Simulation summary

r2SCAN+rVV10 gives TiNi5 (space group Cmmm, orthorhombic) (-2% [001] uniaxial strain) an average DOS within approximately ±0.2 eV of the Fermi level of 1.018 states/eV per atom, a strain energy Es of 2.154 meV atom⁻¹ and a uniaxial stress (tension positive) of -3.122 GPa. HSE06 predicts that Mo2RhAg (space group Pmmm, orthorhombic) has an average DOS within approximately ±0.2 eV of the Fermi level of 0.637 states/eV per atom and a mean Fermi velocity ⟨vF⟩ of 4.664 10⁵ m/s. vdW-DF3-opt1 predicts that TiAuSi2 (space group P4/mmm) (on the lattice of TiAuAl2) has an average DOS within approximately ±0.2 eV of the Fermi level of 0.587 states/eV per atom and a mean Fermi velocity ⟨vF⟩ of 4.374 10⁵ m/s. HSE12s gives Ir5Pt (space group Cmmm) (+2% biaxial strain in the (001) plane, other dimensions held) an average DOS within approximately ±0.2 eV of the Fermi level of 0.829 states/eV per atom, a strain energy Es of 28.66 meV atom⁻¹ and a mean biaxial stress (tension positive) of 15.41 GPa. r²SCAN gives ZrC2 (space group P6/mmm, hexagonal) an average DOS within approximately ±0.2 eV of the Fermi level of 0.293 states/eV per atom and a mean Fermi velocity ⟨vF⟩ of 8.643 10⁵ m/s. r²SCAN gives PtNbSe4 (space group P2/m, monoclinic) (constrained to the ZrNbSe4 lattice) an average DOS within approximately ±0.2 eV of the Fermi level of 0.540 states/eV per atom. WC gives Pd6Ge2Si (space group P-62m, hexagonal) (constrained to the Ni6Ge2Si lattice) an average DOS within approximately ±0.2 eV of the Fermi level of 0.190 states/eV per atom. OFR2 predicts that NaMgLaAg (space group F-43m, cubic) has an average DOS within approximately ±0.2 eV of the Fermi level of 0.915 states/eV per atom and a mean Fermi velocity ⟨vF⟩ of 3.295 10⁵ m/s. HSE06 gives BaCuGe3 (space group I4mm, tetragonal) (constrained to the BaAuGe3 lattice) an average DOS within approximately ±0.2 eV of the Fermi level of 0.209 states/eV per atom. TM predicts that Ti2AgCuAl2 (space group P-6m2, hexagonal) has an average DOS within approximately ±0.2 eV of the Fermi level of 0.954 states/eV per atom. HSEsol predicts that BaAg2 (space group P6/mmm, hexagonal) has an average DOS within approximately ±0.2 eV of the Fermi level of 0.384 states/eV per atom, a mean Fermi velocity ⟨vF⟩ of 6.040 10⁵ m/s, a GH of 16.32 GPa, a Hill-averaged Young's modulus of 42.53 GPa, a C11 of 69.62 GPa and a C12 of 39.26 GPa. PBEsol gives Li2PdGa (space group F-43m, cubic) an average DOS within approximately ±0.2 eV of the Fermi level of 0.360 states/eV per atom, a mean Fermi velocity ⟨vF⟩ of 8.582 10⁵ m/s, a GH of 31.71 GPa, a Hill-averaged Young's modulus of 83.65 GPa, a C11 of 93.91 GPa and a C12 of 68.56 GPa. PBEsol+SOC predicts that Sr2LaCu (space group P4mm, tetragonal) has an average DOS within approximately ±0.2 eV of the Fermi level of 1.310 states/eV per atom. r²SCAN gives MgPt2Cd (space group I4/mmm, tetragonal) an average DOS within approximately ±0.2 eV of the Fermi level of 0.249 states/eV per atom and a mean Fermi velocity ⟨vF⟩ of 10.65 10⁵ m/s. LDA predicts that TaVCSe2 (space group P3m1, trigonal) (constrained to the TaNbCSe2 lattice) has an average DOS within approximately ±0.2 eV of the Fermi level of 0.251 states/eV per atom. PBEsol gives LaZr3N4 (space group Pm-3m) an average DOS within approximately ±0.2 eV of the Fermi level of 0.337 states/eV per atom, a GH of 132.6 GPa, a Hill-averaged Young's modulus of 331.6 GPa, a C11 of 449.0 GPa, a C12 of 107.1 GPa and a C44 of 111.8 GPa. LDA predicts that Rh5Ir (space group P4/mmm, tetragonal) has an average DOS within approximately ±0.2 eV of the Fermi level of 1.233 states/eV per atom. r2SCAN+SOC gives VTi2SiC4 (space group P3m1, trigonal) (constrained to the WTi2SiC4 lattice) an average DOS within approximately ±0.2 eV of the Fermi level of 0.413 states/eV per atom. TM predicts that TaGe (space group I41md, tetragonal) (constrained to the TaP lattice) has an average DOS within approximately ±0.2 eV of the Fermi level of 0.781 states/eV per atom and a mean Fermi velocity ⟨vF⟩ of 2.549 10⁵ m/s. LDA gives Sc3As2S (space group Immm, orthorhombic) (pressure: 10 GPa) an average DOS within approximately ±0.2 eV of the Fermi level of 0.271 states/eV per atom. LDA (VWN) predicts that CaLa2InN (space group P4/mmm) (on the lattice of SrLa2InN) has an average DOS within approximately ±0.2 eV of the Fermi level of 0.533 states/eV per atom. optB88-vdW predicts that Pd3InCu2 (space group P-3m1, trigonal) has an average DOS within approximately ±0.2 eV of the Fermi level of 0.536 states/eV per atom. HSE12s predicts that Hf2SSe2Te (space group P3m1, trigonal) has an average DOS within approximately ±0.2 eV of the Fermi level of 0.111 states/eV per atom. HSE12 gives CrB-type NiB an average DOS within approximately ±0.2 eV of the Fermi level of 0.158 states/eV per atom and a mean Fermi velocity ⟨vF⟩ of 8.586 10⁵ m/s. LDA predicts that TaNbAsP (space group Pmm2, orthorhombic) (-2% (001) biaxial strain) has an average DOS within approximately ±0.2 eV of the Fermi level of 0.141 states/eV per atom. vdW-DF2 gives CoPSe (space group Pmn21, orthorhombic) an average DOS within approximately ±0.2 eV of the Fermi level of 0.133 states/eV per atom. HSE06 gives Fe4PtNi (space group Cmmm, orthorhombic) an average DOS within approximately ±0.2 eV of the Fermi level of 0.292 states/eV per atom, a degree of spin polarisation around EF of -36.56 % and a largest single-site spin moment (m_max) of 3.297 μB. BLYP predicts that YNi2Al3 (space group P6/mmm, hexagonal) (constrained to the YPd2Al3 lattice) has an average DOS within approximately ±0.2 eV of the Fermi level of 0.586 states/eV per atom and a largest single-site spin moment (m_max) of 0.000 μB. TM gives Ti4C5 (space group I4/m, tetragonal) (constrained to the Ti4O5 lattice) an average DOS within approximately ±0.2 eV of the Fermi level of 0.381 states/eV per atom. MS-B86bl predicts that TiAuZnGa (space group Pmmm, orthorhombic) has an average DOS within approximately ±0.2 eV of the Fermi level of 0.512 states/eV per atom and a mean Fermi velocity ⟨vF⟩ of 4.886 10⁵ m/s. HSE06 predicts that TiNb2RuN2 (space group Imm2, orthorhombic) has an average DOS within approximately ±0.2 eV of the Fermi level of 0.338 states/eV per atom. PBEsol gives BaAg2Sn2 (space group I4/mmm, tetragonal) (biaxially strained by +1.5% in the (100) plane, cell otherwise fixed) an average DOS within approximately ±0.2 eV of the Fermi level of 0.374 states/eV per atom, a strain energy Es of 4.982 meV atom⁻¹ and a mean biaxial stress (tension positive) of 1.965 GPa.